First-principles data

compound	case	theory	remark	(-1/-2) charge transition level above the VBM of 4H-SiC [eV]
a regular C-C bond with added 2 H near the interface of SiO2 on the polar faces of 4H-SiC (model 4)	1.1 Å into the 4H-SiC from interface 1, the Si face, (0001), of 4H-SiC against SiO2	r2SCAN	one site in one model; a metastable level in HSE06; the same calculation in HSE06 missed its lab check	2.22